Computed values

1. trigonal SrYPt2P2 (P-3m1), S(P) center, 1 in 8: r2SCAN density of states within about 0.4 eV of the Fermi level 0.244 states/eV per atom
2. rhombohedral Fe6IrGa (R-3m), v(Ir)^{×} center, 32-atom cell: r2SCAN+rVV10 density of states within about 0.4 eV of the Fermi level 0.470 states/eV per atom, spin polarisation near the Fermi level -22.25 %, net spin moment of the cell 67.61 μB, largest spin moment on one atom 3.088 μB
3. Sc2NiGa (P4/mmm), neutral Ni-on-Ga antisite, 32-atom cell: WC density of states within about 0.4 eV of the Fermi level 0.676 states/eV per atom
4. orthorhombic Ti5NbRu6 (Immm): PBEsol density of states within about 0.4 eV of the Fermi level 0.474 states/eV per atom, shear modulus (Hill average) 113.2 GPa, Young's modulus (Hill average) 293.4 GPa, Poisson's ratio (Hill average) 0.295, longitudinal speed of sound in a polycrystal 6.565 km/s, transverse speed of sound in a polycrystal 3.538 km/s
5. tetragonal ZrNi2Si2 (I4/mmm): vdW-DF2 density of states within about 0.4 eV of the Fermi level 0.604 states/eV per atom
6. monoclinic SrCu12 (C2/m), Cu(i)^{×} center, 26-atom cell: HSE06 density of states within about 0.4 eV of the Fermi level 0.248 states/eV per atom
7. tetragonal Mn3Co5Ni2 (P4mm): PBEsol (remark: not the ground state) density of states within about 0.4 eV of the Fermi level 1.395 states/eV per atom, spin polarisation near the Fermi level -4.17 %, shear modulus (Hill average) 132.2 GPa, Young's modulus (Hill average) 334.6 GPa, elastic constant C11 440.5 GPa, elastic constant C12 58.49 GPa
8. cubic Ir7Ga (Fm-3m): LDA density of states within about 0.4 eV of the Fermi level 0.822 states/eV per atom
9. TaNbN2 (P-3m1): PBEsol density of states within about 0.4 eV of the Fermi level 0.284 states/eV per atom, shear modulus (Hill average) 205.4 GPa, Young's modulus (Hill average) 513.3 GPa, elastic constant C11 523.1 GPa, elastic constant C12 275.3 GPa, elastic constant C13 168.1 GPa
10. Ti6CuAl (P-6m2): LDA density of states within about 0.4 eV of the Fermi level 1.329 states/eV per atom
11. tetragonal NbW3Rh4Ni8 (I4/mmm): PBEsol density of states within about 0.4 eV of the Fermi level 0.989 states/eV per atom, shear modulus (Hill average) 98.26 GPa, Young's modulus (Hill average) 263.1 GPa, highest zone-centre vibration of the computed cell 263.9 cm⁻¹, energy of mixing from WRhNi2 and NbRhNi2 in the P4/mmm structure 2.657 meV/atom, Poisson's ratio (Hill average) 0.339
12. ScZrTe (P4/nmm), W substituting for Sc, 1 in 8: LDA density of states within about 0.4 eV of the Fermi level 0.780 states/eV per atom
13. tetragonal La2Ir4ZnGe3 (P-4m2), N(i)^{×} center, 30-atom cell: LDA density of states within about 0.4 eV of the Fermi level 0.505 states/eV per atom
14. hexagonal dihafnium sulfide (P63/mmc): optPBE-vdW density of states within about 0.4 eV of the Fermi level 0.469 states/eV per atom
15. monoclinic YLuSi2 (Pm): AM05 density of states within about 0.4 eV of the Fermi level 0.510 states/eV per atom
16. Sc2Pt9Ni (P4/mmm), Ag substituting for Pt (site 1 of 4), 1 in 18: r2SCAN density of states within about 0.4 eV of the Fermi level 0.741 states/eV per atom, spin polarisation near the Fermi level -8.08 %